Simulation summary

thermal ALD of Al3Ti on Al-terminated Al3Ti(110) from TiI4, then AlH(CH3)2, doses: 10 Pa for 2 s then 100 Pa for 10 s, with 5 s purges by a mean-field microkinetic model on r2SCAN+rVV10//rev-vdW-DF2 (worse than guessing on published processes) (remark: this model missed its lab check; saturation is unsure, as dense layers rebuild the surface; the cycles deposit an excess of the co-reactant's metal, off the film's composition, with solid C favoured; the amount may depend on the film's assumed reach; the co-reactant alone keeps depositing its own metal; the outcome rests on a by-product's vapour pressure, which is very unsure) => net areal density of Al atoms added per cycle at 200 °C 320 atoms/nm², net areal density of Ti atoms added per cycle at 200 °C 6.5 atoms/nm²
three-step thermal ALD of TiAl on the aluminum-terminated (110) surface of γ-TiAl with Ti(N(CH3)2)4, AlCl3 and H2 dosed in that order, doses: 10 Pa for 2 s then 100 Pa for 10 s then 100 Pa for 10 s, with 5 s purges by a mean-field microkinetic model on RPBE//rev-vdW-DF2 (worse than guessing on published processes) (remark: this model missed its lab check; the model has no sink for the precursor's carbon, so any that stays limits growth; saturation is unsure, as dense layers rebuild the surface; etching; that may be false, as this functional puts deposition too far uphill; the amount may depend on the film's assumed reach) => net areal density of Al atoms added per cycle at 300 °C -7.5 atoms/nm², net areal density of Ti atoms added per cycle at 300 °C -7.5 atoms/nm², net areal density of Al atoms added per cycle at 400 °C -7.5 atoms/nm², net areal density of Ti atoms added per cycle at 400 °C -7.5 atoms/nm²